Within r2SCAN meta-GGA, tetragonal PdO in P42/mmc is found to have a lowest zone-centre optic mode frequency (negative when imaginary) of 156.6 cm-1.